## CaYTi₂O₆ (space group Pc)
r2SCAN+U results
average Ca Bader charge: 1.59 e
average Y Bader charge: 2.23 e
average Ti Bader charge: 2.21 e
average O Bader charge: -1.37 e